{"formula": "Al2 Ni3 Pd1 Zr2", "sg": "No. 156", "xc": "EAM (force field)", "elastic tensor component C44 [GPa]": 29.26, "νH": 0.419, "aggregate compressional wave velocity VP [km s⁻¹]": 4.602, "isotropic aggregate VS [km s⁻¹]": 1.715, "ΘD (elastic) [K]": 229.0}
{"formula": "Cs1 H4 N2 Rb1", "sg": "No. 6", "case": "-1.5% biaxial strain in the (001) plane", "xc": "DFT-r2SCAN", "unit cell dimension a [Å]": 4.925, "cell length b [Å]": 4.037, "c-axis lattice parameter [Å]": 6.623, "density [g/cc]": 3.191, "mean nearest-neighbor separation [Å]": 1.508, "shortest H–neighbor distance in the first coordination shell [Å]": 1.024}
{"formula": "TaPd2Ni", "sg": "P4/mmm", "xc": "PET-OMat-S (machine-learned potential)", "softest optical mode frequency at q = 0 (negative if unstable) [cm^-1]": 90.31}
{"formula": "C4 Si3 Ti1", "sg": "No. 156", "xc": "GFN1-xTB (tight binding)", "ΘD (elastic) [K]": 777.9}